Computed values

According to rev-vdW-DF2, ZnCl on Rh(111) with 11.9 preadsorbed Zn atoms per nm² (1.01 nm² cell) (remark: the surface itself rearranges) has a shortest bond from adsorbate Zn to surface Rh of 2.50 Å, a shortest bond from adsorbate Zn to surface Zn of 2.90 Å, a shortest bond from adsorbate Cl to surface Zn of 2.36 Å and a Zn-Cl bond length within the adsorbate of 2.36 Å.